DFT results

| crystal | space group | system | functional | remark | result |
|---|---|---|---|---|---|
| acetic acid on the clean Cu₂O(111) surface | - | non-dissociative adsorption, θ = 0.81 nm⁻² | r²SCAN+rVV10 | - | slab deformation energy 0.46 eV; E_def(adsorbate) 0.38 eV; interaction energy between the deformed adsorbate and the deformed surface -2.44 eV; nonlocal correlation contribution to the adsorption energy (dispersion) -0.22 eV |
| β-Si₃N₄(0001) termination carrying 6.0 NH₂ + 6.0 NH per nm² | - | Si atom (in F2Si; bonded to 2 F, and to N and Si of the surface) of reacted SiF2 (turned into F2H2NSi (with NH2 from the slab, on Si)), adsorbed at a surface density of 0.67 × 10¹⁴ per cm² | r²SCAN ΔSCF on r²SCAN+rVV10 geometries | its lab check passed, but had no case like this; other products may be lower | Si 2p3/2 BE (vs. E_vac of the adsorbate-free surface, one-point calibration to experiment) 105.99 eV; Si 2p3/2 chemical shift referenced to the substrate's own Si 2p3/2 line 1.32 eV; Si 2p3/2 initial-state shift vs. the substrate line 0.79 eV; final-state contribution to the Si 2p3/2 core-level shift relative to the substrate peak 0.53 eV |
| gas-phase formation of AlClF₂ and SiH₂ClF from AlF₃ and SiH₂Cl₂ via ligand exchange | - | - | ωB97X-D3(BJ) | - | activation entropy at 298 K and 1 bar relative to the separated reactants on the singlet surface -161.9 J/(mol K); ZPVE term in the enthalpy barrier for the singlet channel with respect to infinitely separated reactants 4.5 kJ/mol |
| H-passivated Ge(100)-(2×1), each dimer atom bonded to one H | - | reaction Ge-H* + MoO2Cl2 → Ge-MoO2Cl* + HCl (ligand exchange on a hydrogen-ended surface), 1.28 nm² surface cell | rev-vdW-DF2//r²SCAN+rVV10 | not checked against measurements | precursor-state adsorption energy before reaction (negative = bound) -0.38 eV; E_rxn (separated products vs. separated reactants) 0.40 eV; reaction energy to the adsorbed product state, referenced to the separated reactants, before desorption 0.21 eV; energy needed to release the adsorbed product into the gas phase 0.19 eV |
| amorphous InGaZnO₄ | - | O atom (bonded to 2 In and 1 Ga at 1.83 to 2.10 Å), sample 6, generated by quenching, no defect introduced | r2SCAN meta-GGA | such values missed their lab check; a learned potential made the glass | ¹⁷O quadrupolar coupling constant C_Q 3.96 MHz; quadrupole asymmetry parameter η 0.23 |
| the reaction CH3C(CH)CH* → CH3CCH* + CH* on Mo(321) | - | - | rev-vdW-DF2 | this method missed its lab check | activation barrier relative to the adsorbed reactant 0.78 eV |
| 3-atom rhodium cluster on the (0001) surface of ruthenium | - | most stable cluster geometry obtained, surface reaction not included | DFT (PBEsol) | the same calculation in r2SCAN+rVV10 missed its lab check; a cluster changed between flat and heaped in this method | cluster binding energy per atom vs. separated adatoms on the surface (positive = bound) 0.33 eV; ΔE for detaching one adatom to infinite separation on the surface 0.63 eV; formation energy per atom with respect to bulk metal 0.63 eV; energy released per atom on forming the adsorbed cluster from free gas-phase atoms (positive if exothermic) 6.04 eV |
| amorphous 1:3:2 indium-gallium-zinc oxide | - | Zn atom (bonded to 4 O; 2.74 Å from the defect) at interstitial H (charge -1; as a hydroxyl; nearest metals Ga at 2.4 Å, Zn at 2.5 Å, Zn at 2.5 Å, Zn at 2.7 Å and Ga at 2.7 Å) | r2SCAN meta-GGA | not checked against measurements; a learned potential made the glass; metals trap two of the electrons, and in HSE06 such forms are almost never as stable as charge +1; includes a lasting rearrangement of the glass; without the cell's charged background, about 0.2 eV higher per unit of positive charge; with the core hole its sign may differ | initial-state ΔBE(Zn 1s) vs. the Zn mean in the defect-free film 0.38 eV; defect-induced initial-state shift in the Zn 1s binding energy of the same atom -0.13 eV |
| SiH₂I₂(ads) on the mixed Si–Ti termination of C54-TiSi₂(131) (unit cell edges a < b < c) | - | - | optB88-vdW//rev-vdW-DF2 | the same calculation in rev-vdW-DF2 missed its lab check on binding energies; an adsorbate has partly split; some starts fell apart, so it may be short-lived | free energy of adsorption with harmonic vibrational contributions at 200 °C and 10 Pa -0.98 eV; free energy of adsorption with harmonic vibrational contributions at 300 °C and 10 Pa -0.72 eV; free energy of adsorption with harmonic vibrational contributions at 400 °C and 10 Pa -0.46 eV |
| free pair of neutral iodine and barium atoms | - | vs. Ecm, classical scattering on the repulsive part of V(r), lowest state found | scalar-relativistic MP2 | not checked against measurements | MTCS at 100 eV 6.84 Å²; MTCS at 300 eV 4.13 Å² |
| H/Si(001)-(2×1) (fully covered apart from the reacting sites) | - | band of the Ge-O stretch of OH bonded to Ge (one mode per cell) at the reacting site after the step H2O(g) → OH* + H* (at the two atoms of one dimer (bare Ge and bare Ge)), cell area 2.4 nm² | DFT (PBEsol) | the product may have lower forms | avg. bond length (stretching bonds) 1.807 Å |
| NiSi | Pnma | suspended 1.19 nm diameter [100]-oriented nanowire, 48 atoms/cell, cell formula Ni₂₄Si₂₄, 300 K, I ∥ wire axis | RPBE on rescaled r²SCAN geometries | not checked against measurements | conductance in the ballistic limit 4.42 G₀; ballistic conductance per unit area 0.297 ×10¹⁵ S/m²; ballistic conductance per area normalized to the bulk value 0.467; (σ/τ)/(σ/τ)_bulk at equal constant τ 0.192 |
| B-substituted wurtzite Ga₀.₇₅Sc₀.₂₅N (2.08% cation-site substitution) | - | fully relaxed, single Ga₃₅Sc₁₂BN₄₈ SQS | DFT-LDA | not checked against measurements | k_t² 7.7 % |
| oxygen vacancy in amorphous In–Ga–Zn–O (In:Ga:Zn = 2:1:3) | - | site-averaged value | r2SCAN meta-GGA | a learned potential made the glass; probably too shallow; leaves out levels buried in the valence band, so may be too shallow; some of its traps are shallow in r2SCAN, and may ionise in a larger cell | filled KS defect level referenced to the conduction-band minimum, charge 0 -0.49 eV |
| gas-phase RuOF₄ + Al(CH₃)₃ ligand-exchange product complex before dissociation into RuO(CH₃)F₃ and Al(CH₃)₂F | - | multiplicity = 1 | ωB97X-D3(BJ) | - | molar entropy at 298 K and 1 bar referenced to the isolated reactants -169.3 J/(mol K); length of the extra fluorine-aluminum bond connecting the two reaction partners 1.87 Å; MBO of the extra F–Al bond between the two reactants 0.47; Hirshfeld charge of the first reactant fragment -0.15 e |
| gas-phase ion-pair formation e⁻ + PhNHMe → C6H6N⁺ (SMILES [NH]c1ccccc1) + CH3⁻ + e⁻ | - | parent molecule: N-methylaniline | PBE0-D3(BJ)//ωB97X-D3(BJ) | not checked against measurements | thermodynamic threshold energy at 0 K 11.21 eV |
| Hf₀.₅Zr₀.₅O₂:Y (Pca2₁, 6.25% cation-site substitution, 1.56% of O sites vacant for charge balance) | - | biaxially strained (0%) (111) film, single Hf₁₅Zr₁₅Y₂O₆₃ SQS, coherent polarization reversal through the tetragonal structure | DFT-LDA | the same calculation in r2SCAN+rVV10 missed its lab check; real films switch at far lower fields | intrinsic switching field from the maximum slope of the energy path, forward 9.5 MV/cm; backward intrinsic coercive field (maximum-slope estimate from the switching path) 8.5 MV/cm |
| the gas-phase dissociative electron attachment e⁻ + Co(SiH3)(CO)4 → Co(CO)4 + SiH3⁻ | - | - | ωB97M-V//ωB97X-D3(BJ) | not checked against measurements; the double hybrid and the other functionals disagree | thermodynamic threshold energy at 0 K 0.86 eV |
| InP | F4̄3m | Be_In at the P core of the 30° Shockley partial dislocation, Burgers vector 1/6⟨112⟩, line along ⟨110⟩, glide plane (111), core structure: glide set, with its core atoms paired along the line, one defect per 16.7 Å of line | r2SCAN meta-GGA | - | nearest-neighbor distance of Be in bulk, q = -1 2.26 Å; Löwdin charge of Be in the bulk, charge state -1 1.37 e |
| 180° DW on (112̄0) in wurtzite-type AgI | - | armchair inversion domain boundary | r²SCAN+rVV10 | this method missed its lab check | interfacial expansion normal to the DW -25 pm |
| Co(CH3CH(CH3)NC(CH2)NCH(CH3)CH3) adsorbed on Si-terminated CoSi2(111) | - | - | rev-vdW-DF2 | - | q_Bader(ads) -1.97 e; adsorbate-induced work function change, one adsorbate per 1.49 nm² -1.05 eV; highest harmonic vibrational frequency of the adsorbate 3039 cm⁻¹ |
| splitting of a free SF₂Cl molecule into neutral SF₂ and Cl fragments | - | - | PBE0-D3(BJ)//ωB97X-D3(BJ) | not checked against measurements | bond strength (BDE, 0 K) 1.35 eV |
| alpha-SnO | P4/nmm | interstitial Cr | r²SCAN+rVV10 with HSE06 band edges | a lower state may be missing; this method missed its lab check | highest stable charge state 1 e; lowest stable net charge 0.00 e |
| the gas-phase dissociative electron attachment e⁻ + PhNHMe → C6H6N⁻ (SMILES [NH]c1ccccc1) + CH3 | - | parent molecule: N-methylaniline | CCSD(T)//ωB97X-D3(BJ) | not checked against measurements | thermodynamic threshold energy at 0 K 1.44 eV |
| AlN(101̄0) with adsorbed NH₂ (one per top Al) and H (one per top N) | - | reaction N-H* + AlMe3 → N-AlMe2* + CH4 (first ligand exchange), 0.93 nm² surface cell | transition-state theory on r²SCAN+rVV10 | this method missed its lab check on barriers; a higher saddle may lie on the way; other bonds change too | lg(k/s⁻¹), adsorbed state → TS, at 100 °C -1.1; lg(k/s⁻¹), adsorbed state → TS, at 200 °C 1.7; lg(k/s⁻¹), adsorbed state → TS, at 300 °C 3.6; lg(k/s⁻¹), adsorbed state → TS, at 400 °C 4.9 |
| amorphous SiO2 | - | one H2 molecule, at one cell's lowest site, centred 3.22 Å from the nearest atom of the undisturbed glass, closest contact H to O 2.97 Å | r²SCAN+rVV10 | not checked against measurements; a learned potential made the glass | E(host + dissolved gas) − E(host) − E(free gas) -0.11 eV; ZPE correction to the solution energy 0.04 eV |
| β-Ga2O3 | C2/m | Pt on Ga's site, on the Ga site with 6 O neighbours at a mean 2.00 Å, net spin 1 μB at charge 0 and 0 μB at charge -1 | r²SCAN + one-dimensional multiphonon theory with HSE06 coupling | one charge would lose its carrier to a band; the host also self-traps holes; other routes probably dominate; such values missed their lab check badly, and real capture can be far faster | direct NMP hole capture cross section, 300 K, charge state -1 1.1e-22 cm² |
| a Si dangling bond (backed by three O) near the interface of SiO2 on the polar faces of 4H-SiC | - | 4.6 Å into the amorphous SiO2 from interface 1, the Si face, (0001), of 4H-SiC against SiO2, total charge 0, reaction: Si• + H2O → Si-OH + H | LC-ωPBE | one path at one site in one model; a higher saddle may be missing; not checked against measurements | forward barrier height 1.09 eV; back-reaction barrier, Eb,rev 1.64 eV |
| Ta(NH₃)Br₃* → Ta(HBr)(NH₂)Br₂* on the N-terminated ε-TaN(101̄1) surface | - | - | rev-vdW-DF2 | this method missed its lab check; only an estimate, as no saddle converged | activation barrier relative to the adsorbed reactant 1.90 eV |
| free pair of neutral titanium and nickel atoms | - | lowest of the calculated electronic states | scalar-relativistic r²SCAN | - | ε_HOMO(R = 1.1 Å) -3.21 eV; ε_HOMO(R = 1.2 Å) -3.13 eV; ε_HOMO(R = 1.3 Å) -3.43 eV; ε_HOMO(R = 1.4 Å) -3.50 eV; ε_HOMO(R = 1.5 Å) -3.53 eV; ε_HOMO(R = 1.6 Å) -3.55 eV |
| substitution of NH₂OH for H₂O in aqueous [Pb(H₂O)₆]²⁺ to form [Pb(NH₂OH)(H₂O)₅]²⁺ | - | ligand, in any protonation state: hydroxylamine | r²SCAN-D4/SMD//B3LYP-D4 with 12 explicit outer waters | the same calculation in ωB97M-V/SMD missed its lab check; the method's mean absolute error on like measurements is 1.9 log units | base-10 logarithm of the binding constant K at 25 °C 3.8 |
| Al | Fm3̄m | cleavage fracture on a (111) plane decorated with P_Al substitutional defects, phosphorus sheet concentration 3.63/nm², equivalent to 1 in every 4 primitive planar cells, neutral supercell, split at an interlayer distance of 2.30 Å | r2SCAN meta-GGA | - | normal traction Tn at rigid opening δ = 2.2 Å 2.36 GPa |